{"formula": "triclinic ReTe2", "sg": "P-1, triclinic", "xc": "perturbation theory (r2SCAN)", "ε_∞ (AMSET input)": 14.0}
{"formula": "Cu2GaAlTe4", "sg": "I-4", "case": "temperature: 600, bands: hse06, carriers: electrons, doping: 19", "xc": "perturbation theory (r2SCAN)", "ε_∞ (AMSET input)": 10.0}
{"formula": "monoclinic Rb2Sn2S3", "sg": "P2_1/c, monoclinic", "case": "temperature: 600, bands: hse06, carriers: holes, doping: 19", "xc": "perturbation theory (r2SCAN)", "ε_∞ (AMSET input)": 4.9}
{"formula": "orthorhombic C", "sg": "Immm, orthorhombic", "xc": "perturbation theory (r2SCAN)", "ε_∞ (AMSET input)": 5.3}